Simulation summary

| Crystal | Symmetry | System | Theory | Remark | Result |
|---|---|---|---|---|---|
| diamond cubic Si | Fd-3m | Ga_Si-Sn_Si pair, charge 0, spin 1/2, about C3v symmetry, nucleus: Si with 3 Si at 2.34 to 2.35 Å and 1 Sn at 2.53 Å, 2.53 Å from the atom with the most spin, mean of 3 alike | HSE06 | probably depends on the cell's size; the isotropic part lacks core polarization | isotropic HFCC of ²⁹Si 2.75 MHz; silicon-29 dipolar hyperfine coupling constant (A∥ − A_iso)/2 -3.67 MHz |
| N_O at the 180° (100) domain wall in tetragonal PbTiO3 | - | a, b lattice-matched to SrTiO3, defect charge -1 e, position (0.5, 0, 0.5) in fractions of the non-polar parent unit cell, 1 defect/65 Å² of domain wall, wall constrained to stay flat while moving | PBEsol on r2SCAN+rVV10 geometries | not checked against measurements | barrier to domain-wall motion in the defect-free reference, same wall area 0.317 eV |
| CCHCH2CHCCH2CH2CO on the (111) surface of iridium | - | - | r2SCAN+rVV10//rev-vdW-DF2 | the same calculation in rev-vdW-DF2 missed its lab check | formation energy referenced to gas-phase CH4, H2O and H2 6.81 eV |
| gaseous ZnH(SMe) | - | - | PBE0-D3(BJ) | - | permanent electric dipole moment 1.45 D; HOMO energy, E_HOMO -6.70 eV; calculated energy difference between the LUMO and the HOMO 5.73 eV; ZPE correction to the electronic energy 118.8 kJ/mol; S° at T = 298 K 312 J/(mol K); harmonic wavenumber of the most intense infrared absorption 1978 cm^-1 |
| reaction RuI(CO)4⁺(g) → RuI(CO)3⁺(g) + CO(g) | - | - | ωB97M-V//ωB97X-D3(BJ) | not checked against measurements | D(0 K) 1.48 eV |
| gas-phase dissociative electron attachment e⁻ + PhCF3 → Ph + CF3⁻ | - | parent molecule: trifluoromethylbenzene | ωB97M-V//ωB97X-D3(BJ) | not checked against measurements | thermodynamic threshold energy at 0 K 2.97 eV |
| cyclo[CH(SiH3)CHCHCHCH] on Si-terminated tetragonal MoSi2(112) | - | - | detailed balance with unit sticking on optB88-vdW//rev-vdW-DF2 | the same calculation in rev-vdW-DF2 missed its lab check on binding energies | log10 of the thermal desorption rate constant k_des in s⁻¹ at 200 °C 0.5; log10 of the thermal desorption rate constant k_des in s⁻¹ at 300 °C 3.6; log10 of the thermal desorption rate constant k_des in s⁻¹ at 400 °C 5.7 |
| P_Si substitutional defect at the Σ5 (310)[001] symmetric tilt GB in NiSi2 (fluorite) | - | Si substitutional site, 0.9 Å off the boundary plane, 1 solute/0.92 nm² | r²SCAN | not checked against measurements | E_seg relative to a substitutional site in bulk NiSi2 (negative if bound) -0.51 eV |
| gas-phase reaction Mo(N(CH3)2)4 → Mo(N(CH3)2)3 + N(CH3)2 | - | - | a collision-limit estimate on r2SCAN-D4//PBE0-D3(BJ) with Lindemann falloff | not checked against measurements; the products need a change of spin | log k upper limit (base 10, k in s⁻¹) at 300 °C and 100 Pa N2 -3.3 |
| reaction Ti(CH3CH(CH3)O)2* + H* → Ti(CH3CH(CH3)O)* + CH3CH(CH3)OH* on Al-terminated γ-TiAl(110) | - | - | harmonic transition-state theory on RPBE//rev-vdW-DF2 | the saddle is only one stage's, and another may be higher; DFT didn't follow the whole path | log10 of the reverse rate constant in s⁻¹ at 300 °C, per site at unit coverages 9.7 |
| hydrogen-terminated germanium (100)-(2×1) with one hydrogen atom at each end of every dimer | - | band of the rock of CH3 bonded to Si (mixed with the antisymmetric Si-C stretch of CH3 bonded to Si; the 3rd highest in wavenumber of 3 such; 3 modes per cell) at the reacting site after the step Ge-H* + SiMe3(NMe2) → Ge-SiMe3* + HNMe2, 1.3 nm² supercell | r2SCAN+rVV10 | not checked against measurements; this method's intensities are noisy on Si and Ge, and weak ones by twofold or more; the product may have lower forms | surface-normal component of the infrared intensity per cell 0.7 km/mol |
| the second transition state in the aqueous cleavage of the Si-N bond of Si(NHSiH3)2(NH2)-NHSiH3 (a cluster model of silicon nitride) by water | - | 3 further explicit waters, in pure water, associative path; at this point: 2 H transfers | B3LYP-D4/C-PCM | - | Si-N bond distance (bond to the leaving group) 1.926 Å; imaginary frequency magnitude 955 cm^-1 |
| hydroxylated (101) surface of α-cristobalite SiO2, 4.9 OH nm⁻², all single silanols | - | reaction O-SiHCl2* + H2O → O-SiHCl(OH)* + HCl (co-reactant's ligand exchange; following O-H* + SiHCl3 → O-SiHCl2* + HCl; the grafted Si is bonded to one O of the surface), surface cell area 1.63 nm² | r2SCAN+rVV10 | the saddle covers only part of the step | Bader partial charge of the reacting silicon atom at the transition state 3.07 e; Bader partial charge of the reacting chlorine atom at the transition state -0.78 e |
| InGaZnO4 (amorphous, low density, 5.24 g/cm³) | - | O atom (bonded to 1 In and 3 Zn; 3.64 Å from the defect) at an O vacancy (charge +2; the missing O was bonded to 2 Ga and 1 Zn; nearest metals Zn at 1.7 Å, Ga at 2.6 Å, Ga at 2.8 Å, Ga at 3.6 Å and Ga at 3.7 Å) | r²SCAN | such values missed their lab check; a learned potential made the glass; includes a lasting rearrangement of the glass | ¹⁷O QCC (C_Q) 1.59 MHz; electric field gradient asymmetry parameter 0.56 |
| a-Si3N4 with 4.3 NH2 sites and 4.3 NH sites per nm² of surface | - | intact adsorbed HfBr4, adsorption density 0.86 nm⁻² | r2SCAN on r2SCAN+rVV10 geometries | one small patch, and a learned potential made the glass; the surface is metastable, as it has a lower form; at best metastable, as a reacted form is lower | ΔVL on adsorption with respect to the adsorbate-free substrate 1.80 eV |
| Si0.5Ge0.5(100)-(2×1) slab with one H adsorbed on each atom of the surface dimers | - | butanethiol adsorbed, 1.22 nm² surface unit cell | r2SCAN+rVV10 | one random arrangement of the alloy | shortest distance from the molecule's S to the surface's Ge 3.76 Å |
| N on O's site in amorphous In-Ga-Zn oxide (In:Ga:Zn = 3:1:2) | - | at an O site originally bonded to Ga at 1.88 Å, Zn at 2.01 Å, In at 2.10 Å, In at 2.16 Å, Fermi level at the conduction band minimum, against ½N2 and ½O2 | HSE06 | a learned potential made the glass; not checked against measurements, and a related check on crystals missed; a single hole may be bound too weakly; one site in one model; may include the glass's own relaxation | ΔE_f (charge 0) 4.68 eV |
| bare Pt(111) | - | one impact of a neutral 4 eV Xe atom, incident at 45° from the normal, on a line that passes 1.17 Å from Pt at the top and 1.94 Å from Pt at the top, slab at 0 K, depths below the host's highest atom, negative above it | r2SCAN molecular dynamics | one trajectory, not a mean | projectile depth in the 149.3 fs snapshot -2.00 Å; projectile depth in the 179.3 fs snapshot -2.11 Å; projectile depth in the 215.3 fs snapshot -2.46 Å; projectile depth in the 251.3 fs snapshot -2.89 Å; projectile depth in the 323.3 fs snapshot -3.78 Å; projectile depth in the 359.3 fs snapshot -4.22 Å |
| wurtzite GaN | P63mc | Au on Ga's site, charge +1, 3 unpaired electrons, no free-carrier scattering, 1e20 defects/cm³ | r2SCAN + T-matrix and Boltzmann transport | this method missed its lab check on dopants that give free carriers; leaves out scattering by the defect's spin or reorientation | average phonon-defect scattering rate at 1 THz due to the mass difference only 0.17 ns⁻¹; average phonon-defect scattering rate at 1.5 THz due to the mass difference only 1.1 ns⁻¹; average phonon-defect scattering rate at 2 THz due to the mass difference only 5.2 ns⁻¹; average phonon-defect scattering rate at 3 THz due to the mass difference only 110 ns⁻¹; average phonon-defect scattering rate at 4 THz due to the mass difference only 75 ns⁻¹; average phonon-defect scattering rate at 6 THz due to the mass difference only 33 ns⁻¹ |
| Mo self-diffusion along the Σ9 (114)[1-10] symmetric tilt grain boundary in bcc Mo | - | - | RPBE | the same calculation in r2SCAN missed its lab check | E_a along [1-10], with any defect formation energy included 1.91 eV; E_a along [22-1], with any defect formation energy included 2.25 eV; minimum activation energy over directions, referenced to bulk diffusion -2.04 eV |
| gas-phase dissociative electron attachment e⁻ + Mo(NtBu)Me → Mo(NtBu)⁻ + CH3 | - | - | PBE0-D3(BJ)//ωB97X-D3(BJ) | not checked against measurements | thermodynamic threshold energy at 0 K 2.23 eV |
| Si DB with Si_2O backbonding near the HfO2/Si(001) interface | - | 0.5 Å deep in Si, interface 1, top HfO2/Si(001) interface | HSE06 | one site in one model; this method missed its lab check | Fermi contact coupling of 29Si at the atom carrying the most spin, charge state 0 -468.7 MHz |
| cubic Y2O3 | Ia-3 | F_O, charge 0, spin 1/2, about C1 symmetry, nucleus: Y with 5 O at 2.21 to 2.37 Å and 1 F at 2.60 Å, with the most spin | r2SCAN on HSE06 geometries | hardly checked against measurements for such a metal; this charge is never the stable one; the orbital term is left out, and may be large; the isotropic part lacks core polarization | isotropic hyperfine constant a of yttrium-89 -62.8 MHz; ⁸⁹Y dipolar hyperfine coupling constant T (A∥ = A_iso + 2T) -2.94 MHz |
| 4H-SiC(0001) surface with one OH group bonded to each topmost Si | - | (dimethylamino)trimethylsilane adsorbed, in-plane cell area 0.98 nm², pressure of the gas 10 Pa | transition-state theory on rev-vdW-DF2//r2SCAN+rVV10 | not checked against measurements; on the hexagonally stacked one of this polytype's two terraces | log10 of the equilibrium fractional coverage of the molecular (non-dissociated) precursor state at 250 °C, ignoring its reactions -9.2 |
| a-Al2O3 (7.2 OH/nm²) | - | reaction O-H* + Mo(PhEt)2 → O-Mo(PhEt)(PhEt·H)* (Mo(PhEt)2 = bis(ethylbenzene)molybdenum), 2.22 nm² surface unit cell | rev-vdW-DF2//r2SCAN+rVV10 | r2SCAN+rVV10 missed its lab check on barriers; a lower path may exist; one patch of a glass that a learned potential made; other bonds change too; the slab has a lower form | energy barrier with respect to the adsorbed state 1.42 eV; saddle-point energy relative to the isolated reactants 0.46 eV |
| gaseous SbPhCl | - | name: chloro(phenyl)antimony | ωB97M-V//ωB97X-D3(BJ) | not checked against measurements | adiabatic ionisation energy 7.44 eV |
| amorphous phase of In-Ga-Zn-O with 4:2:3 cation stoichiometry | - | O atom (bonded to 2 In and 2 Zn at 1.95 to 2.24 Å), defect-free, melt-quenched sample 2 | HSE06 on r2SCAN geometries | such values missed their lab check; a learned potential made the glass | ¹⁷O QCC (C_Q) 1.36 MHz |
| Ruddlesden-Popper phase Sr2TiO4 with 2 Zr substituted for Ti in a cell of 4 formula units | - | lowest arrangement found, stress-free, space group P21/c, the ideal Ruddlesden-Popper cell's axes a ≤ b, single domain at 0 K and fixed strain | LDA | the same calculation in r2SCAN+rVV10 missed its lab check | b-axis relative permittivity between −1 and +1 MV/cm 36.2; P(1 MV/cm) − P(0) along b 3.12 μC cm⁻²; dielectric energy density at an applied field of 1 MV/cm in the b direction 1.56 J/cm³ |
| Ga-Zn-O in the amorphous phase (Ga:Zn at. ratio 2:1) | - | Zn atom (with a share of the trapped electrons; neighbours O at 1.93, 2.02 and 2.13 Å; nearest metal Ga at 2.35 Å; 3.72 Å from the defect) at interstitial H (charge -1; as a hydroxyl; nearest metals Ga at 2.4 Å, Zn at 2.4 Å, Ga at 2.7 Å, Ga at 2.9 Å and Ga at 2.9 Å) | HSE06 on r2SCAN geometries | such values missed their lab check; a learned potential made the glass; metals trap two of the electrons, and in HSE06 such forms are almost never as stable as charge +1; includes a lasting rearrangement of the glass | QCC C_Q for Zn-67 -21.9 MHz; electric field gradient asymmetry parameter 0.62 |
| the aqueous reaction H2O2 + Mo(O)2(OH)(OMo(O)2(OH)) → Mo(O)2(OH)2 + Mo(O)2(OH)(OOH) | - | undissociated molecules at 1 mol/L in pure water, no explicit solvent | LC-ωPBE-D3(BJ)/SMD//B3LYP-D4 | checked against only a few measurements | Δ_rG(25 °C) 24.3 kJ/mol |
| bare W(110) | - | reaction Ru(EtCp)2 → Ru(EtCp)* + EtCp* (Ru(EtCp)2 = bis(ethylcyclopentadienyl)ruthenium) at a full inhibitor layer of acetic acid (bound by AcOH → C2H3O2* + ½ H2; 7.4 per nm²), 1.48 nm² cell, gas at 10 Pa | transition-state theory on rev-vdW-DF2//r2SCAN+rVV10 | not checked against measurements; a surface atom is drawn up, over an unknown barrier; from a constrained structure, not a true saddle; its electronic state is in doubt; the inhibitors move aside, over an unknown barrier; with estimated vibrations | log10(k/s⁻¹) from the adsorbed state at 250 °C -84.6 |
| H_i in a-In-Ga-O (In:Ga = 1:1) | - | q = -1, hydroxyl site: O coordinated by Ga (1.89 Å), In (2.30 Å), In (2.46 Å), next O 2.09 Å away from H | r²SCAN | a learned potential made the glass; this method's wavenumbers just missed their lab check | harmonic ν(O-H) 3503 cm^-1; R_O-H 0.980 Å; q_Bader(H) 0.62 e |